Relaxed structures from a DFT study of N on O's site next to N on O's site in Si2N2O (Cmc21)

They can include metastable forms and reference structures, such as a clean host or a free molecule. Learned potentials proposed many of the starting structures, and made any amorphous part.

A periodic cell (N66O30Si64), relaxed in DD-r2SCAN (31.1% exact exchange):
160
Lattice="-4.4162 -8.2106 -9.6588 4.4162 8.2106 -9.6588 13.2486 2.7369 0" pbc="T T T"
N 1.907 -0.665 -17.653
N 11.322 2.043 -17.654
N 6.393 2.052 -17.66
O 13.226 3.911 -17.165
O 8.848 1.123 -17.128
Si 1.545 0.847 -16.909
Si 7.285 0.812 -16.899
Si 10.411 0.807 -16.898
Si 11.661 3.561 -16.929
N 2.484 -2.061 -15.256
N 6.385 3.409 -15.252
N 11.318 3.4 -15.259
N 1.927 0.69 -15.244
N 6.891 0.674 -15.241
N 10.785 0.658 -15.237
N 2.511 3.428 -15.238
O 4.42 1.601 -14.729
O 8.849 4.343 -14.714
O 0.025 -1.13 -14.635
O 8.798 -1.127 -14.638
Si 1.603 -0.82 -14.482
Si 7.217 -0.827 -14.477
Si 10.379 -0.832 -14.471
Si 2.857 1.92 -14.492
Si 5.984 1.92 -14.496
Si 11.691 1.907 -14.484
Si 10.417 4.645 -14.5
Si 7.283 4.65 -14.487
N 2.419 -3.414 -12.855
N 6.419 -3.413 -12.85
N 2.117 -0.659 -12.848
N 6.707 -0.659 -12.844
N 10.791 -0.683 -12.819
N 2.478 2.067 -12.829
N 6.348 2.07 -12.829
N 11.258 2.068 -12.839
N 6.897 4.797 -12.826
N 10.811 4.809 -12.845
N 15.181 7.525 -12.824
O 0.013 -4.377 -12.293
O 8.796 1.032 -12.332
O 13.273 3.762 -12.307
O 4.414 3.882 -12.317
O 8.836 6.594 -12.319
Si -1.551 -4.659 -12.068
Si 1.578 -4.676 -12.077
Si 1.609 0.805 -12.071
Si 7.218 0.807 -12.075
Si 10.378 0.811 -12.079
Si 2.854 3.56 -12.071
Si 5.975 3.565 -12.075
Si 11.683 3.55 -12.081
Si 7.27 6.296 -12.074
Si 10.404 6.297 -12.086
Si 2.775 -1.978 -11.978
Si 6.053 -1.978 -11.974
N 4.414 -2.079 -11.442
N -1.888 -4.787 -10.398
N 2.028 -4.83 -10.424
N 6.8 -4.833 -10.42
N 2.064 -2.124 -10.444
N 6.764 -2.125 -10.444
N 1.952 0.67 -10.406
N 6.906 0.672 -10.403
N 10.792 0.705 -10.428
N 2.49 3.404 -10.407
N 6.339 3.412 -10.411
N 11.239 3.452 -10.438
N 6.872 6.158 -10.414
N 10.752 6.17 -10.418
N 11.339 8.876 -10.419
N 15.181 8.866 -10.411
N 4.415 -3.142 -10.335
O 0.037 -6.601 -9.884
O 4.423 1.593 -9.891
O 8.8 4.364 -9.893
O 13.251 7.042 -9.893
O 4.401 7.119 -9.921
O -0.101 -0.958 -9.821
O 8.95 -1.026 -9.801
Si 1.608 -6.304 -9.662
Si 2.81 -3.464 -9.728
Si 6.021 -3.467 -9.728
Si 2.861 1.904 -9.652
Si 5.984 1.906 -9.657
Si 7.238 4.66 -9.66
Si 10.359 4.683 -9.665
Si 5.967 7.405 -9.662
Si 11.692 7.381 -9.662
Si 14.813 7.369 -9.658
Si 16.077 10.118 -9.664
Si -1.528 -6.292 -9.648
Si 1.463 -0.788 -9.634
Si 7.387 -0.798 -9.636
Si 10.506 -0.784 -9.637
Si 11.591 1.984 -9.649
N -1.916 -6.138 -7.986
N 2.589 -3.434 -8.023
N 6.255 -3.444 -8.024
N 1.912 -0.69 -7.988
N 6.907 -0.692 -8
N 10.873 -0.638 -7.98
N 2.474 2.046 -7.992
N 6.359 2.055 -7.997
N 11.232 2.106 -7.991
N 6.87 4.804 -8
N 10.752 4.815 -8.005
N 11.315 7.533 -7.999
N 15.185 7.519 -7.995
O 0.064 -4.342 -7.493
O 8.828 1.091 -7.474
O 4.407 3.854 -7.467
O 13.234 3.873 -7.475
O 8.815 6.627 -7.507
O 4.417 -1.522 -7.449
Si 1.63 -4.654 -7.265
Si 2.868 -1.907 -7.252
Si 5.966 -1.915 -7.26
Si 7.252 6.306 -7.259
Si 10.377 6.309 -7.255
Si -1.503 -4.639 -7.236
Si 1.549 0.816 -7.236
Si 7.262 0.809 -7.242
Si 10.397 0.83 -7.229
Si 2.842 3.545 -7.237
Si 5.975 3.552 -7.245
Si 11.663 3.581 -7.242
N 2.477 -2.071 -5.592
N 6.374 -2.076 -5.606
N 1.932 0.67 -5.577
N 6.885 0.664 -5.584
N 10.766 0.686 -5.57
N 2.446 3.401 -5.58
N 6.36 3.403 -5.59
N 11.309 3.418 -5.58
N 10.745 6.151 -5.595
O 0.001 -1.139 -5.071
O 8.844 -1.143 -5.081
O 4.408 1.611 -5.068
O 8.829 4.346 -5.03
Si 1.566 -0.832 -4.831
Si 7.278 -0.836 -4.843
Si 10.405 -0.822 -4.831
Si 2.842 1.909 -4.825
Si 5.976 1.905 -4.834
Si 11.689 1.918 -4.829
Si 7.257 4.649 -4.834
Si 10.4 4.651 -4.826
N 1.944 -0.678 -3.169
N 6.907 -0.685 -3.18
N 6.358 2.04 -3.176
N 11.322 2.046 -3.166
N 2.472 2.057 -3.163
O 8.841 1.136 -2.666
O 13.253 3.845 -2.593
Si 1.574 0.817 -2.403
Si 7.281 0.812 -2.426
Si 10.399 0.814 -2.417
Si 11.684 3.54 -2.408
N 1.968 0.685 -0.745

A periodic cell (N66O30Si64, charge +2), relaxed in r2SCAN:
160
Lattice="-4.4423 -8.2515 -9.7119 4.4423 8.2515 -9.7119 13.327 2.7505 0" pbc="T T T"
N 6.42 2.063 -17.752
N 1.909 -0.673 -17.746
N 11.4 2.052 -17.746
O 13.315 3.948 -17.268
O 8.901 1.164 -17.234
Si 7.336 0.82 -16.99
Si 10.466 0.812 -16.985
Si 1.565 0.853 -17.005
Si 11.761 3.559 -16.992
N 2.515 -2.068 -15.333
N 1.935 0.695 -15.327
N 6.942 0.685 -15.32
N 10.836 0.666 -15.314
N 2.533 3.444 -15.319
N 6.406 3.432 -15.321
N 11.399 3.42 -15.327
O 4.448 1.583 -14.819
O 8.898 4.333 -14.822
O 0.023 -1.162 -14.725
O 8.853 -1.16 -14.721
Si 1.601 -0.82 -14.587
Si 7.274 -0.826 -14.58
Si 2.88 1.93 -14.572
Si 6.013 1.928 -14.568
Si 11.758 1.91 -14.553
Si 7.333 4.673 -14.559
Si 10.467 4.664 -14.572
Si 10.445 -0.837 -14.548
N 2.448 -3.456 -12.926
N 6.451 -3.458 -12.923
N 2.093 -0.662 -12.912
N 6.775 -0.662 -12.909
N 10.848 -0.687 -12.884
N 2.51 2.069 -12.894
N 6.37 2.077 -12.889
N 11.339 2.074 -12.897
N 6.951 4.819 -12.891
N 10.851 4.828 -12.908
N 15.249 7.547 -12.893
O 0.019 -4.36 -12.364
O 8.853 1.056 -12.419
O 13.341 3.809 -12.389
O 4.438 3.926 -12.407
O 8.886 6.659 -12.398
Si 1.568 -4.743 -12.163
Si -1.561 -4.677 -12.133
Si 2.618 -2.013 -12.067
Si 6.259 -2.017 -12.066
Si 1.596 0.842 -12.13
Si 7.278 0.842 -12.133
Si 10.442 0.817 -12.143
Si 2.877 3.58 -12.137
Si 6.003 3.594 -12.138
Si 11.743 3.574 -12.142
Si 7.317 6.331 -12.136
Si 10.457 6.33 -12.146
N 4.44 -2.386 -11.457
N 2.046 -4.869 -10.497
N 6.84 -4.873 -10.496
N -1.881 -4.805 -10.452
N 2.105 -2.095 -10.47
N 6.772 -2.097 -10.471
N 1.947 0.688 -10.456
N 6.962 0.69 -10.453
N 10.829 0.71 -10.476
N 2.526 3.426 -10.459
N 6.355 3.437 -10.461
N 11.32 3.473 -10.484
N 6.922 6.19 -10.466
N 10.802 6.202 -10.466
N 11.427 8.917 -10.471
N 15.259 8.907 -10.467
N 4.44 -3.134 -10.436
O 0.044 -6.638 -9.964
O 4.449 1.551 -9.962
O 8.85 4.357 -9.962
O 13.333 7.045 -9.962
O 4.428 7.158 -9.996
O 9.003 -1.086 -9.885
O -0.109 -1.017 -9.904
Si 1.617 -6.371 -9.703
Si -1.533 -6.322 -9.702
Si 2.667 -3.5 -9.729
Si 6.22 -3.506 -9.73
Si 7.46 -0.756 -9.662
Si 10.569 -0.793 -9.69
Si 1.437 -0.744 -9.658
Si 2.887 1.921 -9.697
Si 6.009 1.925 -9.703
Si 11.651 1.99 -9.701
Si 7.284 4.68 -9.711
Si 10.412 4.703 -9.715
Si 6.008 7.441 -9.715
Si 11.77 7.402 -9.711
Si 14.897 7.395 -9.706
Si 16.18 10.132 -9.706
N 6.329 -3.458 -8.052
N 2.569 -3.446 -8.05
N -1.912 -6.173 -8.03
N 1.913 -0.681 -8.018
N 6.958 -0.687 -8.032
N 10.915 -0.648 -8.022
N 2.505 2.06 -8.028
N 6.379 2.065 -8.033
N 11.317 2.109 -8.029
N 6.928 4.824 -8.035
N 10.801 4.836 -8.04
N 11.399 7.569 -8.036
N 15.261 7.558 -8.034
O 4.444 -1.568 -7.583
O 8.871 6.69 -7.552
O 0.053 -4.34 -7.549
O 8.879 1.125 -7.54
O 4.433 3.909 -7.521
O 13.315 3.919 -7.539
Si -1.522 -4.661 -7.275
Si 1.609 -4.693 -7.276
Si 2.88 -1.898 -7.279
Si 6.007 -1.909 -7.288
Si 1.555 0.844 -7.261
Si 7.311 0.832 -7.272
Si 10.453 0.835 -7.272
Si 2.864 3.574 -7.273
Si 6.002 3.579 -7.288
Si 11.739 3.6 -7.291
Si 7.304 6.342 -7.304
Si 10.437 6.346 -7.299
N 2.521 -2.069 -5.614
N 6.382 -2.079 -5.628
N 1.928 0.682 -5.596
N 6.942 0.667 -5.608
N 10.811 0.684 -5.6
N 2.475 3.424 -5.604
N 6.384 3.418 -5.616
N 11.397 3.43 -5.61
N 10.798 6.184 -5.619
O 0.007 -1.177 -5.121
O 8.891 -1.182 -5.131
O 4.433 1.592 -5.112
O 8.885 4.338 -5.037
Si 1.573 -0.835 -4.853
Si 7.325 -0.847 -4.866
Si 10.456 -0.837 -4.861
Si 2.863 1.92 -4.85
Si 6.005 1.9 -4.869
Si 11.767 1.905 -4.871
Si 7.303 4.663 -4.891
Si 10.467 4.663 -4.885
N 1.941 -0.684 -3.18
N 6.966 -0.701 -3.19
N 6.386 2.027 -3.194
N 11.407 2.03 -3.191
N 2.507 2.068 -3.174
O 8.895 1.177 -2.689
O 13.336 3.901 -2.609
Si 1.597 0.824 -2.415
Si 7.336 0.8 -2.438
Si 10.455 0.802 -2.433
Si 11.783 3.511 -2.444
N 1.977 0.694 -0.745

A periodic cell (N66O30Si64, charge +1, net moment 1 μB), relaxed in r2SCAN:
160
Lattice="-4.4423 -8.2515 -9.7119 4.4423 8.2515 -9.7119 13.327 2.7505 0" pbc="T T T"
N 6.424 2.062 -17.753
N 1.908 -0.671 -17.746
N 11.398 2.052 -17.748
O 13.308 3.95 -17.268
O 8.901 1.155 -17.231
Si 7.333 0.819 -16.989
Si 10.469 0.813 -16.987
Si 1.558 0.854 -17.002
Si 11.745 3.571 -17.008
N 2.512 -2.069 -15.336
N 1.933 0.695 -15.325
N 6.94 0.682 -15.32
N 10.84 0.664 -15.316
N 2.535 3.446 -15.319
N 6.412 3.431 -15.328
N 11.396 3.419 -15.334
O 4.447 1.588 -14.82
O 8.901 4.34 -14.811
O 0.026 -1.157 -14.716
O 8.849 -1.153 -14.718
Si 1.609 -0.823 -14.572
Si 7.264 -0.83 -14.566
Si 2.878 1.93 -14.571
Si 6.015 1.929 -14.572
Si 11.761 1.912 -14.557
Si 7.332 4.672 -14.562
Si 10.474 4.665 -14.575
Si 10.441 -0.838 -14.547
N 2.438 -3.443 -12.928
N 6.457 -3.443 -12.924
N 2.122 -0.663 -12.913
N 6.75 -0.663 -12.91
N 10.848 -0.688 -12.884
N 2.506 2.073 -12.895
N 6.372 2.079 -12.893
N 11.331 2.075 -12.902
N 6.948 4.819 -12.892
N 10.863 4.83 -12.911
N 15.255 7.555 -12.892
O 0.015 -4.373 -12.365
O 8.847 1.049 -12.415
O 13.349 3.795 -12.387
O 4.439 3.924 -12.399
O 8.888 6.65 -12.397
Si 1.576 -4.72 -12.153
Si -1.56 -4.68 -12.132
Si 2.71 -2.005 -12.053
Si 6.17 -2.007 -12.051
Si 1.61 0.825 -12.133
Si 7.266 0.826 -12.137
Si 10.437 0.816 -12.144
Si 2.874 3.581 -12.136
Si 6.005 3.59 -12.139
Si 11.749 3.571 -12.144
Si 7.316 6.33 -12.137
Si 10.461 6.33 -12.149
N 4.441 -2.261 -11.483
N 2.045 -4.86 -10.489
N 6.838 -4.864 -10.486
N -1.885 -4.807 -10.451
N 2.094 -2.114 -10.483
N 6.786 -2.116 -10.484
N 1.953 0.681 -10.457
N 6.956 0.682 -10.455
N 10.836 0.711 -10.479
N 2.519 3.424 -10.46
N 6.361 3.434 -10.463
N 11.318 3.473 -10.488
N 6.92 6.191 -10.467
N 10.805 6.203 -10.469
N 11.422 8.92 -10.472
N 15.261 8.91 -10.466
N 4.441 -3.144 -10.412
O 0.042 -6.643 -9.955
O 4.448 1.565 -9.959
O 8.851 4.362 -9.96
O 13.331 7.052 -9.959
O 4.426 7.15 -9.991
O 9.005 -1.069 -9.875
O -0.107 -1.001 -9.897
Si 2.759 -3.492 -9.756
Si 6.126 -3.496 -9.756
Si 1.619 -6.352 -9.709
Si -1.532 -6.323 -9.7
Si 1.451 -0.769 -9.671
Si 7.448 -0.78 -9.674
Si 10.569 -0.791 -9.689
Si 2.883 1.917 -9.7
Si 6.013 1.92 -9.706
Si 11.655 1.991 -9.702
Si 7.283 4.681 -9.712
Si 10.415 4.705 -9.717
Si 6.003 7.441 -9.714
Si 11.767 7.41 -9.712
Si 14.898 7.4 -9.708
Si 16.175 10.152 -9.712
N 6.3 -3.461 -8.06
N 2.599 -3.45 -8.059
N -1.915 -6.172 -8.027
N 1.912 -0.689 -8.023
N 6.959 -0.693 -8.036
N 10.924 -0.645 -8.022
N 2.5 2.057 -8.03
N 6.384 2.064 -8.035
N 11.312 2.112 -8.031
N 6.923 4.825 -8.038
N 10.803 4.837 -8.043
N 11.394 7.569 -8.038
N 15.264 7.556 -8.035
O 8.868 6.684 -7.557
O 0.061 -4.341 -7.547
O 4.444 -1.534 -7.541
O 8.88 1.12 -7.532
O 4.432 3.9 -7.518
O 13.313 3.916 -7.533
Si -1.514 -4.66 -7.274
Si 1.627 -4.683 -7.292
Si 2.884 -1.906 -7.285
Si 6.003 -1.915 -7.293
Si 1.555 0.833 -7.268
Si 7.309 0.823 -7.276
Si 10.455 0.836 -7.27
Si 2.862 3.569 -7.274
Si 6.005 3.575 -7.286
Si 11.736 3.601 -7.287
Si 7.3 6.341 -7.301
Si 10.436 6.344 -7.297
N 2.511 -2.074 -5.617
N 6.394 -2.082 -5.631
N 1.931 0.679 -5.6
N 6.937 0.668 -5.61
N 10.816 0.688 -5.599
N 2.469 3.422 -5.605
N 6.387 3.419 -5.618
N 11.391 3.433 -5.61
N 10.798 6.184 -5.622
O 0.005 -1.17 -5.114
O 8.894 -1.174 -5.125
O 4.433 1.597 -5.109
O 8.884 4.344 -5.048
Si 1.573 -0.837 -4.854
Si 7.325 -0.844 -4.867
Si 10.461 -0.832 -4.859
Si 6.007 1.906 -4.864
Si 11.764 1.916 -4.863
Si 7.301 4.666 -4.876
Si 10.465 4.667 -4.869
Si 2.861 1.918 -4.85
N 1.946 -0.684 -3.182
N 6.961 -0.695 -3.192
N 6.387 2.038 -3.192
N 11.402 2.043 -3.186
N 2.5 2.067 -3.175
O 8.894 1.169 -2.69
O 13.335 3.888 -2.609
Si 1.59 0.823 -2.414
Si 7.331 0.81 -2.438
Si 10.457 0.812 -2.431
Si 11.768 3.535 -2.432
N 1.977 0.692 -0.745
